Relaxed structures from a DFT study of these cases:
- (cyclopentadienyl)tris(dimethylamido)hafnium adsorbed on a full inhibitor layer of (dimethylamino)dimethyl(octyl)silane (bound by SiMe2(nOct)(NMe2) + H* → SiC10H23* + C2H7N; 2.8 per nm²) on amorphous SiO2 with 4.1 OH per nm²
- the reaction O-[C10H23Si]* + HfCp(NMe2)3 → O-Hf(C5H5)(NMe2)2* + [C10H23Si]NMe2 (HfCp(NMe2)3 = (cyclopentadienyl)tris(dimethylamido)hafnium) at a full inhibitor layer of (dimethylamino)dimethyl(octyl)silane (bound by SiMe2(nOct)(NMe2) + H* → SiC10H23* + C2H7N; 2.8 per nm²) on amorphous SiO2 with 4.1 OH per nm²
- the reaction O-H* + HfCp(NMe2)3 → O-Hf(C5H5)(NMe2)2* + HNMe2 (HfCp(NMe2)3 = (cyclopentadienyl)tris(dimethylamido)hafnium) at a full inhibitor layer of (dimethylamino)dimethyl(octyl)silane (bound by SiMe2(nOct)(NMe2) + H* → SiC10H23* + C2H7N; 2.8 per nm²) on amorphous SiO2 with 4.1 OH per nm²
- (cyclopentadienyl)tris(dimethylamido)hafnium adsorbed on a full inhibitor layer of (dimethylamino)dimethyl(octyl)silane (bound by SiMe2(nOct)(NMe2) + H* → SiC10H23* + C2H7N; 2.8 per nm²), less one molecule per cell, on amorphous SiO2 with 4.1 OH per nm²
- the reaction O-H* + HfCp(NMe2)3 → O-Hf(C5H5)(NMe2)2* + HNMe2 (HfCp(NMe2)3 = (cyclopentadienyl)tris(dimethylamido)hafnium) at a full inhibitor layer of (dimethylamino)dimethyl(octyl)silane (bound by SiMe2(nOct)(NMe2) + H* → SiC10H23* + C2H7N; 2.8 per nm²), less one molecule per cell, on amorphous SiO2 with 4.1 OH per nm²
- the reaction O-[C10H23Si]* + HfCp(NMe2)3 → O-Hf(C5H5)(NMe2)2* + [C10H23Si]NMe2 (HfCp(NMe2)3 = (cyclopentadienyl)tris(dimethylamido)hafnium) at a full inhibitor layer of (dimethylamino)dimethyl(octyl)silane (bound by SiMe2(nOct)(NMe2) + H* → SiC10H23* + C2H7N; 2.8 per nm²), less one molecule per cell, on amorphous SiO2 with 4.1 OH per nm²

They can include metastable forms and reference structures, such as a clean host or a free molecule. Learned potentials proposed many of the starting structures, and made any amorphous part.

A slab (C51H123HfN3O60Si33), relaxed in r2SCAN+rVV10 with the first 34 atoms held:
271
Lattice="12.0481 0 0 -0.1842 12.0409 0 0 0 35" pbc="T T F"
H 6.495 8.504 6
H 1.397 2.37 6.221
H 5.891 4.253 6.189
H 11.44 11.547 6.236
O 0.269 11.591 6.618
O 0.771 2.226 6.933
O 8.161 3.645 7.092
H 10.633 4.226 7.212
Si 6.606 3.958 7.436
Si 6.571 8.685 7.449
Si 0.771 0.764 7.654
O 7.192 10.182 7.743
H 2.94 4.14 7.884
Si 9.444 3.98 8.027
O 5.941 2.668 8.148
O 7.549 7.546 8.092
O 5.076 8.57 8.086
O 2.237 0.405 8.21
O 6.488 5.182 8.481
O 9.145 0.083 8.704
O 11.695 0.874 8.784
O 9.067 5.368 8.81
O 3.884 10.753 8.875
O 9.703 2.679 8.951
Si 7.654 6.183 8.968
Si 7.948 10.878 9.001
Si 3.326 0.06 9.346
Si 10.2 1.178 9.301
Si 4.285 9.267 9.312
O 8.806 9.659 9.647
O 2.968 8.441 9.835
O 6.863 11.426 10.101
O 5.329 9.28 10.562
O 2.308 11.819 10.685
Si 3.007 4.292 9.331
O 3.026 5.89 9.45
O 4.477 1.16 9.663
Si 5.368 2.514 9.674
O 4.372 3.736 9.992
O 1.787 3.611 10.161
O 7.303 6.441 10.524
Si 2.861 7.016 10.564
O 6.524 2.638 10.828
O 10.314 1.078 10.91
Si 9.203 9.465 11.208
O 1.417 6.786 11.261
O 10.7 9.976 11.447
O 11.719 3.228 11.582
O 4.144 7.022 11.572
Si 1.285 3.31 11.676
O 9.001 7.955 11.719
Si 7.099 11.46 11.709
O 9.04 3.141 11.835
Si 4.963 8.399 11.908
Si 10.447 2.312 11.966
Si 7.587 2.437 12.045
Si 7.655 7.08 11.959
Si 1.985 0.296 12.123
O 7.879 0.853 12.108
O 8.2 10.364 12.089
O 1.969 1.928 12.217
O 0.294 11.831 12.309
O 6.405 7.99 12.507
O 1.663 4.576 12.65
Si 1.147 6.126 12.72
Si 11.427 10.588 12.749
O 5.843 11.204 12.699
O 3.946 9.236 12.844
O 7.947 5.982 13.097
O 11.667 6.207 13.257
O 0.297 9.363 13.272
O 2.702 11.611 13.26
O 10.732 1.77 13.459
O 7.117 2.799 13.568
O 1.935 7.153 13.722
O 10.359 11.191 13.819
Si 3.325 10.27 13.926
Si 1.143 8.464 14.321
Si 5.924 11.219 14.347
Si 10.278 0.617 14.506
Si 8.275 6.226 14.679
O 6.188 0.7 14.84
H 4.35 5.945 14.759
Si 11.229 6.558 14.809
O 9.69 7.012 14.798
H 7.177 9.392 14.81
O 8.738 0.976 14.851
Si 7.352 1.807 14.852
O 2.274 9.47 14.873
O 7.144 10.35 14.937
O 4.506 10.708 14.913
O 7.127 7.191 15.299
H 5.368 4.628 15.355
O 0.066 7.839 15.352
H 0.781 2.598 15.536
H 2.187 3.675 15.486
O 8.505 4.849 15.469
O 11.535 5.299 15.729
C 4.831 5.533 15.652
H 7.835 4.21 15.752
O 11.116 0.656 15.879
H 10.332 9.535 16.02
C 1.413 3.257 16.136
O 7.168 2.642 16.233
H 4.205 8.577 16.153
H 4.035 5.231 16.338
Si 5.945 6.816 16.42
H 1.364 11.476 16.445
H 8.938 10.393 16.663
H 1.907 2.637 16.89
Si 0.372 4.583 16.922
C 4.999 8.343 16.86
H 5.649 9.217 16.935
C 9.982 10.14 16.858
H 4.246 2.066 17.107
H 2.185 6.242 17.104
H 0.811 9.993 17.171
Si 11.063 11.625 17.159
C 0.804 11.083 17.302
H 7.563 11.923 17.296
H 5.811 11.74 17.388
H 10.586 3.106 17.59
H 8.7 7.267 17.579
Si 6.636 2.071 17.737
H 7.306 5.241 17.697
H 10.011 9.505 17.75
C 6.852 0.222 17.819
H 4.708 3.612 17.837
C 1.436 5.848 17.803
H 4.529 8.199 17.835
H 3.447 10.765 17.794
C 4.843 2.53 17.897
C 6.854 6.208 17.929
C 11.177 3.87 18.101
H 0.828 6.711 18.101
H 10.496 4.656 18.437
C 7.967 7.158 18.387
H 1.943 0.455 18.642
H 9.699 0.915 18.567
H 7.567 8.165 18.564
C 1.556 11.417 18.594
C 10.663 0.423 18.721
H 8.678 3.043 18.671
H 6.145 6.029 18.746
C 2.863 10.642 18.715
H 2.571 4.266 18.762
H 2.626 9.571 18.772
H 4.446 2.199 18.862
H 3.949 6.355 18.878
H 6.759 11.95 18.862
C 7.657 2.918 19.049
H 11.635 3.418 18.982
C 2.125 5.233 19.028
H 11.364 1.168 19.099
H 10.636 7.349 19.089
H 7.268 3.932 19.169
H 5.471 10.053 19.176
H 8.91 5.595 19.506
H 0.934 11.192 19.469
H 10.34 11.71 19.503
C 3.213 6.101 19.649
C 8.68 6.659 19.637
H 4.25 0.029 19.77
H 1.372 5.01 19.795
C 3.714 11.039 19.914
H 2.781 7.056 19.979
C 9.97 7.394 19.962
H 9.768 8.46 20.135
C 4.922 10.135 20.119
H 7.64 9.798 20.299
H 8.093 1.25 20.38
C 7.711 2.276 20.439
H 4.58 9.118 20.353
H 4.401 4.502 20.467
H 7.998 6.709 20.496
H 0.588 7.372 20.502
C 3.906 5.418 20.819
H 3.101 11.047 20.826
H 6.701 2.206 20.867
H 9.616 3.115 20.943
H 5.719 6.59 20.856
H 10.814 5.721 21.009
H 6.148 11.66 21.017
C 10.686 6.801 21.169
C 5.876 10.613 21.206
C 7.145 9.771 21.278
H 3.653 1.425 21.409
C 8.605 3.084 21.373
H 8.256 4.125 21.391
C 0.004 7.423 21.428
H 6.869 8.723 21.447
H 1.193 1.093 21.456
H 3.15 5.085 21.539
C 4.919 6.291 21.546
H -0.092 11.754 21.499
H -0.113 8.491 21.657
H 4.432 7.223 21.861
C 0.434 0.596 22.06
H 11.611 1.268 22.145
H 10.045 6.901 22.053
H 5.363 10.61 22.175
H 8.453 11.252 22.172
C 3.74 1.849 22.398
H 0.844 5.672 22.351
H 9.012 9.591 22.382
C 8.122 10.225 22.352
H 5.951 4.641 22.477
H 1.816 7.114 22.548
H 1.916 3.118 22.571
C 0.784 6.749 22.555
H 3.597 9.171 22.663
H 8.968 1.504 22.796
C 8.677 2.562 22.799
C 5.514 5.606 22.768
H 7.433 6.581 22.84
H 1.942 9.782 22.853
C 2.828 2.741 23.009
H 5.623 0.927 23.157
H 10.663 3.253 23.216
C 4.78 1.582 23.324
H 7.679 2.605 23.254
H 7.662 10.197 23.344
N 0.947 0.216 23.356
C 2.856 9.533 23.395
H 4.703 5.36 23.464
C 6.562 6.44 23.493
H 11.523 10.587 23.539
H 9.413 4.42 23.598
C 9.662 3.351 23.653
H 6.161 7.443 23.683
C 0.175 6.975 23.934
H 11.233 6.519 24.017
H 0.068 8.044 24.137
H 2.637 8.688 24.069
N 3.338 10.675 24.136
C 11.799 11.508 24.078
H 11.059 0.053 24.204
Hf 2.743 0.517 24.286
C 3.296 3.022 24.309
H 5.345 9.989 24.273
C 4.503 2.306 24.508
H 0.237 3.984 24.597
H 7.356 4.785 24.642
H 0.798 6.547 24.721
C 6.998 5.804 24.806
C 4.515 10.336 24.909
H 2.809 3.668 25.023
C 9.681 2.913 25.111
H 0.098 11.22 25.073
H 9.96 1.853 25.166
H 7.8 6.367 25.289
H 5.099 2.304 25.409
H 8.665 2.982 25.514
H 6.16 5.746 25.505
H 4.871 11.198 25.482
H 0.345 2.525 25.583
C 0.045 3.578 25.592
H 4.303 9.529 25.628
H 10.34 4.783 25.946
C 10.629 3.726 25.988
N 2.459 0.55 26.326
H 0.696 4.105 26.293
H 1.892 10.513 26.304
H 2.881 2.543 26.865
H 10.505 3.416 27.03
C 1.905 11.354 26.999
C 2.558 1.605 27.312
H 0.91 11.429 27.465
H 1.593 1.789 27.808
H 2.618 11.114 27.802
H 3.277 1.341 28.103

A slab (C51H123HfN3O60Si33), relaxed in r2SCAN+rVV10 with the first 34 atoms held:
271
Lattice="12.0481 0 0 -0.1842 12.0409 0 0 0 35" pbc="T T F"
H 6.495 8.504 6
H 1.397 2.37 6.221
H 5.891 4.253 6.189
H 11.44 11.547 6.236
O 0.269 11.591 6.618
O 0.771 2.226 6.933
O 8.161 3.645 7.092
H 10.633 4.226 7.212
Si 6.606 3.958 7.436
Si 6.571 8.685 7.449
Si 0.771 0.764 7.654
O 7.192 10.182 7.743
H 2.94 4.14 7.884
Si 9.444 3.98 8.027
O 5.941 2.668 8.148
O 7.549 7.546 8.092
O 5.076 8.57 8.086
O 2.237 0.405 8.21
O 6.488 5.182 8.481
O 9.145 0.083 8.704
O 11.695 0.874 8.784
O 9.067 5.368 8.81
O 3.884 10.753 8.875
O 9.703 2.679 8.951
Si 7.654 6.183 8.968
Si 7.948 10.878 9.001
Si 3.326 0.06 9.346
Si 10.2 1.178 9.301
Si 4.285 9.267 9.312
O 8.806 9.659 9.647
O 2.968 8.441 9.835
O 6.863 11.426 10.101
O 5.329 9.28 10.562
O 2.308 11.819 10.685
Si 3.008 4.292 9.33
O 3.031 5.89 9.447
O 4.478 1.159 9.663
Si 5.367 2.515 9.673
O 4.371 3.735 9.993
O 1.786 3.609 10.157
O 7.303 6.439 10.527
Si 2.862 7.015 10.56
O 6.526 2.644 10.823
O 10.311 1.075 10.909
O 1.414 6.787 11.248
Si 9.203 9.463 11.208
O 10.704 9.964 11.448
O 11.717 3.226 11.573
O 4.143 7.021 11.571
Si 1.282 3.309 11.672
O 8.994 7.955 11.724
Si 7.099 11.46 11.709
O 9.043 3.14 11.836
Si 4.957 8.402 11.908
Si 10.448 2.309 11.965
Si 7.587 2.441 12.04
Si 7.648 7.082 11.964
Si 1.985 0.294 12.124
O 7.872 0.856 12.104
O 8.207 10.37 12.088
O 1.966 1.927 12.216
O 0.295 11.825 12.304
O 6.399 7.997 12.509
O 1.655 4.579 12.642
Si 1.141 6.129 12.706
Si 11.43 10.582 12.749
O 5.844 11.197 12.699
O 3.934 9.237 12.842
O 7.924 5.994 13.116
O 11.658 6.224 13.232
O 0.303 9.361 13.28
O 2.697 11.609 13.266
O 10.743 1.765 13.455
O 7.113 2.806 13.561
O 1.939 7.15 13.709
O 10.365 11.186 13.819
Si 3.323 10.268 13.932
Si 1.148 8.453 14.322
Si 5.928 11.216 14.347
Si 10.277 0.613 14.499
Si 8.258 6.248 14.696
O 6.185 0.702 14.83
O 8.732 0.968 14.817
Si 7.353 1.808 14.838
Si 11.215 6.557 14.787
O 9.68 7.028 14.791
H 7.176 9.39 14.819
H 4.327 5.995 14.853
O 2.274 9.463 14.886
O 7.151 10.35 14.936
O 4.511 10.7 14.913
H 0.86 2.59 15.347
H 2.17 3.783 15.341
O 7.119 7.22 15.328
O 0.076 7.813 15.347
H 5.31 4.666 15.48
O 8.484 4.88 15.499
O 11.5 5.276 15.68
H 7.824 4.223 15.767
C 4.804 5.596 15.754
O 11.09 0.663 15.885
H 10.593 9.549 15.944
C 1.44 3.271 15.975
O 7.195 2.635 16.226
H 4.217 8.64 16.251
H 4.005 5.344 16.457
Si 5.957 6.867 16.479
H 1.402 11.218 16.467
H 1.997 2.666 16.695
Si 0.321 4.482 16.833
H 9.188 10.2 16.776
C 5.023 8.398 16.94
C 10.269 10.051 16.853
H 5.672 9.272 17.016
H 4.318 1.798 17.15
H 7.678 11.912 17.054
H 1.906 6.351 17.223
Si 11.133 11.665 17.176
H 10.58 2.876 17.358
C 0.933 11.544 17.401
H 5.966 11.647 17.367
H 1.461 0.536 17.556
H 8.742 7.264 17.607
C 7.035 0.148 17.708
Si 6.712 1.985 17.718
H 4.722 3.414 17.749
H 10.448 9.369 17.69
H 7.264 5.267 17.787
C 4.902 2.347 17.893
C 11.092 3.67 17.905
C 1.317 5.683 17.864
H 4.573 8.231 17.924
H 3.459 10.546 17.87
C 6.864 6.264 17.991
H 2.959 4.338 18.247
H 10.348 4.421 18.182
H 0.633 6.331 18.428
C 8.021 7.169 18.428
H 1.206 9.618 18.36
H 9.575 0.758 18.536
H 7.66 8.186 18.63
C 1.432 10.673 18.56
C 10.559 0.331 18.728
H 7.089 11.833 18.712
H 8.759 2.796 18.781
H 11.506 3.248 18.822
C 2.239 4.926 18.825
H 6.146 6.148 18.814
C 2.932 10.84 18.786
H 4.533 2.081 18.888
H 3.15 11.908 18.915
C 7.703 2.808 19.067
H 7.429 3.864 19.135
H 11.174 1.1 19.197
H 10.665 7.46 19.204
H 5.493 10.256 19.184
H 3.508 6.611 19.258
H 1.667 4.188 19.403
H 9.001 5.576 19.472
H 0.896 10.926 19.485
H 10.239 11.561 19.451
C 8.734 6.624 19.658
C 2.996 5.808 19.806
H 3.366 8.993 19.822
H 4.885 4.796 20.031
C 3.51 10.072 19.97
C 9.99 7.378 20.066
C 4.992 10.385 20.148
H 7.664 1.088 20.402
H 9.736 8.407 20.355
H 5.097 11.451 20.395
C 7.547 2.177 20.454
H 2.277 6.309 20.464
H 8.032 6.603 20.502
H 7.708 10.027 20.485
C 4.009 5.038 20.647
H 2.401 0.711 20.714
H 6.532 2.356 20.834
H 11.037 5.685 20.863
H 0.517 7.726 20.893
H 5.768 8.507 20.856
H 2.965 10.326 20.889
H 3.582 4.076 20.951
H 9.572 2.475 21.09
H 0.049 0.149 21.243
C 10.716 6.678 21.207
C 5.731 9.554 21.187
C 7.152 10.051 21.431
C 2.503 1.42 21.524
C 8.564 2.713 21.455
H 8.505 3.808 21.492
H 0.518 2.438 21.573
H 4.54 6.876 21.635
C 11.926 7.436 21.736
H 11.19 10.661 21.745
H 7.112 11.106 21.73
H 6.562 5.486 21.763
C 4.444 5.813 21.885
H 10.518 0.138 22.046
C 1.517 2.331 21.97
H 10.005 6.499 22.022
C 11.334 11.715 22.033
H 5.178 9.554 22.134
H 7.946 8.193 22.224
H 11.593 8.374 22.2
H 4.578 1.032 22.254
C 3.654 1.586 22.339
H 0.992 5.685 22.279
C 5.755 5.336 22.492
C 7.901 9.253 22.489
H 3.649 5.755 22.638
H 8.927 9.609 22.612
H 5.712 4.253 22.669
C 0.697 6.634 22.743
H 8.318 1.053 22.805
C 8.384 2.148 22.856
H 1.629 7.165 22.956
C 2.046 3.05 23.062
H 3.164 9.07 23.132
H 7.422 2.49 23.26
C 3.367 2.592 23.292
H 1.463 9.536 23.29
N -0.051 11.825 23.311
H 10.445 2.08 23.47
H 7.405 9.328 23.461
H 1.521 3.806 23.626
H 8.256 5.952 23.584
H 6.037 7.14 23.616
Hf 1.932 0.602 23.836
C 9.505 2.532 23.812
H 9.659 3.618 23.776
C 6.101 6.059 23.787
C 2.431 9.559 23.792
H 11.132 5.731 23.9
H 4.032 2.938 24.07
C -0.038 6.361 24.05
H 11.118 10.081 24.132
H 4.907 10.622 24.092
N 2.802 10.919 24.109
C 7.482 5.704 24.317
C 11.213 11.16 24.336
H 10.193 11.57 24.388
H 7.56 4.633 24.52
H 5.341 5.828 24.542
H 11.674 7.296 24.508
H 2.361 8.939 24.701
C 4.1 10.986 24.747
H 0.608 5.858 24.774
H 4.342 12.015 25.033
C 9.24 2.108 25.25
H 7.716 6.236 25.241
H 8.985 1.041 25.273
H 11.664 11.273 25.324
H 8.355 2.634 25.63
H 2.085 3.337 25.663
H 4.13 10.378 25.665
N 1.894 1.24 25.792
H 11.303 1.847 25.779
C 10.421 2.363 26.176
H 10.663 3.433 26.161
C 2.003 2.547 26.406
H 1.615 11.269 26.429
C 1.78 0.238 26.842
H 1.129 2.772 27.034
H 2.887 2.604 27.061
H 0.848 0.358 27.415
H 2.611 0.32 27.559
H 9.959 0.838 27.643
C 10.155 1.912 27.605
H 9.282 2.421 28.022
H 11.003 2.117 28.261

A slab (C40H100O60Si33), relaxed in r2SCAN+rVV10 with the first 34 atoms held:
233
Lattice="12.0481 0 0 -0.1842 12.0409 0 0 0 37.5" pbc="T T F"
H 6.495 8.504 6
H 1.397 2.37 6.221
H 5.891 4.253 6.189
H 11.44 11.547 6.236
O 0.269 11.591 6.618
O 0.771 2.226 6.933
O 8.161 3.645 7.092
H 10.633 4.226 7.212
Si 6.606 3.958 7.436
Si 6.571 8.685 7.449
Si 0.771 0.764 7.654
O 7.192 10.182 7.743
H 2.94 4.14 7.884
Si 9.444 3.98 8.027
O 5.941 2.668 8.148
O 7.549 7.546 8.092
O 5.076 8.57 8.086
O 2.237 0.405 8.21
O 6.488 5.182 8.481
O 9.145 0.083 8.704
O 11.695 0.874 8.784
O 9.067 5.368 8.81
O 3.884 10.753 8.875
O 9.703 2.679 8.951
Si 7.654 6.183 8.968
Si 7.948 10.878 9.001
Si 3.326 0.06 9.347
Si 10.2 1.178 9.301
Si 4.285 9.267 9.312
O 8.806 9.659 9.647
O 2.968 8.441 9.835
O 6.863 11.426 10.101
O 5.329 9.28 10.562
O 2.308 11.819 10.685
Si 3.004 4.29 9.33
O 3.012 5.887 9.456
O 4.476 1.161 9.663
Si 5.365 2.517 9.671
O 4.371 3.738 9.991
O 1.786 3.596 10.153
O 7.305 6.439 10.527
Si 2.855 7.018 10.566
O 6.527 2.645 10.817
O 10.316 1.078 10.91
Si 9.205 9.465 11.208
O 1.408 6.798 11.263
O 10.705 9.966 11.451
O 11.72 3.229 11.579
O 4.14 7.021 11.571
Si 1.286 3.306 11.67
O 8.996 7.957 11.722
Si 7.101 11.461 11.708
O 9.043 3.142 11.834
Si 4.958 8.4 11.907
Si 10.45 2.313 11.965
Si 7.587 2.442 12.034
Si 7.65 7.083 11.963
Si 1.989 0.292 12.126
O 7.873 0.857 12.099
O 8.208 10.371 12.087
O 1.967 1.924 12.218
O 0.3 11.822 12.311
O 6.4 7.995 12.508
O 1.669 4.58 12.632
Si 1.146 6.126 12.719
O 5.847 11.198 12.699
O 3.937 9.236 12.84
Si 11.429 10.582 12.754
O 7.933 5.998 13.115
O 11.672 6.192 13.273
O 0.294 9.359 13.292
O 2.704 11.608 13.267
O 10.743 1.773 13.457
O 7.103 2.808 13.55
O 1.941 7.15 13.718
O 10.361 11.195 13.817
Si 3.329 10.266 13.931
Si 1.149 8.455 14.33
Si 5.931 11.217 14.347
Si 10.273 0.62 14.499
Si 8.268 6.241 14.697
O 6.182 0.704 14.829
O 8.728 0.981 14.811
Si 7.345 1.814 14.829
Si 11.222 6.553 14.821
O 9.688 7.026 14.798
H 7.189 9.4 14.816
H 4.282 6.002 14.923
O 2.278 9.465 14.885
O 7.16 10.359 14.937
O 4.518 10.693 14.913
H 2.193 3.902 15.198
H 0.925 2.669 15.28
O 7.126 7.203 15.337
O 0.084 7.816 15.363
H 5.329 4.684 15.463
O 8.502 4.863 15.48
H 7.837 4.212 15.752
O 11.485 5.301 15.763
C 4.81 5.59 15.789
O 11.08 0.666 15.889
C 1.526 3.362 15.875
H 10.537 9.562 15.904
O 7.18 2.65 16.21
H 4.26 8.664 16.305
H 1.395 11.172 16.412
H 2.149 2.766 16.546
H 4.054 5.291 16.519
Si 5.975 6.859 16.502
Si 0.416 4.513 16.829
C 10.247 10.048 16.833
H 9.165 10.204 16.798
C 5.079 8.411 16.976
H 5.754 9.268 17.02
H 7.79 11.975 17.106
H 4.349 1.743 17.151
H 2.105 6.285 17.179
Si 11.138 11.647 17.162
H 6.075 11.651 17.343
H 10.686 2.919 17.382
C 0.937 11.501 17.351
H 1.472 0.492 17.502
H 8.701 7.368 17.646
H 10.452 9.35 17.65
C 7.108 0.182 17.721
Si 6.732 2.007 17.714
H 7.358 5.276 17.745
H 4.688 3.373 17.755
C 1.417 5.735 17.833
C 4.911 2.313 17.895
H 3.496 10.693 17.896
C 11.328 3.586 17.96
C 6.899 6.235 17.995
H 4.654 8.274 17.975
H 0.752 6.49 18.272
H 1.293 9.567 18.263
H 9.741 0.937 18.548
H 2.737 4.154 18.506
H 10.694 4.288 18.509
C 8.002 7.186 18.471
C 1.44 10.627 18.508
H 8.722 3.097 18.564
C 10.612 0.31 18.743
H 11.875 2.986 18.689
H 7.582 8.168 18.729
H 7.128 11.879 18.736
H 6.189 6.036 18.809
C 2.912 10.893 18.804
H 4.556 2.022 18.887
C 2.198 5.008 18.935
C 7.74 2.897 19.01
H 3.843 6.391 18.968
H 3.029 11.966 19.001
H 10.675 7.472 19.105
H 7.301 3.881 19.193
H 5.502 10.373 19.224
H 11.333 0.91 19.301
H 9.07 5.6 19.44
H 0.851 10.815 19.415
H 10.101 11.532 19.392
H 1.494 4.577 19.659
C 3.198 5.874 19.689
C 8.781 6.635 19.66
H 3.454 9.041 19.786
C 10.033 7.431 19.995
C 3.519 10.121 19.971
H 4.7 4.387 20.083
H 8.178 1.135 20.218
H 2.664 6.662 20.234
H 9.766 8.472 20.223
C 4.975 10.53 20.17
C 7.94 2.194 20.358
H 7.657 10.372 20.445
H 5.011 11.613 20.353
H 8.124 6.581 20.539
H 9.99 2.767 20.563
H 0.611 7.776 20.565
C 4.06 5.072 20.655
H 7.009 2.221 20.939
H 11.101 5.803 20.905
H 5.476 6.663 20.925
H 2.944 10.31 20.886
H 5.818 8.749 21.038
C 9.071 2.83 21.159
C 10.823 6.838 21.153
H 8.873 3.901 21.29
H 3.419 4.436 21.278
C 5.751 9.818 21.269
C 7.157 10.393 21.422
C 4.927 5.945 21.548
C 0.033 7.63 21.485
H 6.652 4.677 21.722
H 7.078 11.451 21.697
H 11.796 8.635 21.825
H 10.172 6.774 22.034
H 8.208 8.634 22.13
H 1.23 5.983 22.18
H 4.283 6.548 22.2
H 5.218 9.891 22.226
H 9.413 1.101 22.393
C 5.929 5.167 22.389
C 8.022 9.665 22.441
C 9.309 2.187 22.517
C 0.922 6.974 22.539
H 11.433 2.51 22.606
H 1.842 7.56 22.643
H 8.993 10.151 22.561
H 7.066 6.926 22.846
H 5.418 4.359 22.928
H 8.429 2.339 23.154
C 10.548 2.735 23.215
H 10.486 3.83 23.258
H 8.563 5.003 23.374
C 6.673 6.054 23.379
H 7.539 9.633 23.421
H 11.437 6.173 23.862
C 0.256 6.835 23.903
C 7.812 5.34 24.092
H 5.96 6.449 24.112
H -0.087 7.807 24.269
H 10.809 1.097 24.587
C 10.748 2.192 24.623
H 7.452 4.457 24.627
H 0.946 6.424 24.642
H 0.822 2.513 24.698
H 8.309 5.99 24.814
H 9.865 2.428 25.23
C 11.991 2.744 25.309
H 11.925 3.837 25.342
H 0.233 1.109 26.702
C 0.138 2.197 26.716
H 1.034 2.604 27.187
H 11.334 2.444 27.354
